Calculated properties

| Formula | Symmetry | Case | Theory | Remark | Surface energy per unit area [J/m^2] |
|---|---|---|---|---|---|
| (10-10) ZrTiSn surface | P-62m | 19.3 Å film | r²SCAN+SOC | doubtful: it includes the strain energy of another functional's geometry | 2.0 |
| (100) CdHg2Te3 surface | I-4m2 | 4.6 Å film | r²SCAN+D4+SOC | doubtful: it includes the strain energy of another functional's geometry | 0.2 |
| (010) Rb2Au2SeTe surface | Amm2 | 3.5 Å film | PET-MAD-S 1.6 (machine-learned potential) | doubtful: the cells may differ in a second way, such as a distortion that only some of them made, so their differences needn't come from the stated change | 0.2 |
| (10-11) PtCu6 surface | R-3m | 3.5 Å film | PET-MAD-S 1.6 (machine-learned potential) | - | 1.7 |
| (110) B2 ErZn surface | Pm-3m | 5.0 Å film | GGA-PBEsol | - | 1.1 |
| (100) La3Ir surface | Pnma | 3.7 Å film | HSE | doubtful: it includes the strain energy of another functional's geometry | 1.0 |
| (101) LaCr2P2 surface | I4/mmm | 3.6 Å film | PET-OMat-S (machine-learned potential) | - | 1.4 |
| (100) CdGe2O5 surface | P-1 | 9.7 Å film | HSEsol | doubtful: it includes the strain energy of another functional's geometry | 1.2 |
| (110) Ca5Ag surface | P4/mmm | 8.0 Å film | GGA-PBEsol | - | 0.6 |
| (100) TiPtNiZn surface | I-4m2 | 7.6 Å film | r²SCAN+rVV10 | - | 2.5 |
| (11-20) InGa4NAs4 surface | R3m | 5.9 Å film | HSE | doubtful: it includes the strain energy of another functional's geometry | 0.7 |
| (010) IrIn surface | C2/m | 8.9 Å film | HSE03 | doubtful: it includes the strain energy of another functional's geometry | 1.3 |
| (0001) Ca2Y2Au3 surface | R-3m | 16.3 Å film | LDA | - | 1.2 |
| (110) TiAu2Al surface | P4/mmm | 6.5 Å film | r²SCAN | - | 1.2 |
| (100) ZrNb2VN4 surface | Imm2 | 5.9 Å film | HSE | doubtful: it includes the strain energy of another functional's geometry | 2.6 |
| (010) SrLaAgSTe2 surface | Cmcm | 14.4 Å film | r²SCAN+D3(BJ)-ATM | - | 0.7 |
| (100) YNiP2 surface | I-4m2 | 7.5 Å film | r²SCAN+rVV10 | - | 1.9 |
| Pt2Cu | R-3m | (10-11) surface, 11.6 Å film | HSE | doubtful: it includes the strain energy of another functional's geometry | 1.6 |
| (010) K2BF6 surface | Cm | 10.4 Å film | GGA-PBEsol | - | 0.1 |
| (001) Sn4S5 surface | I4/m | 11.1 Å film | r²SCAN | - | 0.2 |
| (010) Ca2VO4 surface | Pbam | 9.2 Å film | r²SCAN+D3(BJ)-ATM | - | 1.6 |
| YbCdSn | P-62m | (10-10) surface, 19.4 Å film | r²SCAN+SOC | doubtful: it includes the strain energy of another functional's geometry | 0.9 |
| (001) LiCaBi surface | Pnma | 12.6 Å film | HSE | doubtful: it includes the strain energy of another functional's geometry | 0.7 |
| (101) La2NiAl4Ge2 surface | I4/mmm | 16.6 Å film | LDA | doubtful: it includes the strain energy of another functional's geometry | 1.3 |